| crystal | symmetry | system | method | ¹³C hyperfine A-tensor eigenvalue closest to zero [MHz] | middle principal component of the carbon-13 HFC tensor (ordered by magnitude) [MHz] | A(¹³C) principal value (largest in magnitude) [MHz] | core-polarization correction to the ¹³C Fermi-contact hyperfine coupling [MHz] |
|---|---|---|---|---|---|---|---|
| 4H-SiC | P63mc | Au on Si's site, 4H polytype, charge 0, spin 3/2, on the hexagonal site of Si, about C3v symmetry, nucleus: C with 3 Si at 1.85 to 1.86 Å and 1 Au at 2.12 Å, 2.12 Å from the atom with the most spin, mean of 3 alike | DFT-HSE06 | 1.00 | 1.31 | 33.8 | -15.0 |